1. Hg2Zn2S3Se (space group Cm): WC (remark: doubtful: it includes the strain energy of another functional's geometry) ΔHf -0.47 eV/atom
2. Hf2TiGeO8 (space group P2/m), neutral v_O center (next to 2 Hf and 1 Ti), 24-atom cell, from the pure elements: SevenNet-l3i5 (machine-learned potential) energy of formation 6.22 eV
3. TaNb2Se6H3 (space group Cm): r2SCAN+rVV10 (remark: doubtful: it includes the strain energy of another functional's geometry) ΔHf -0.84 eV/atom
4. CaCu4Sb2 (space group P42/mnm): DFT-r2SCAN ΔHf -0.26 eV/atom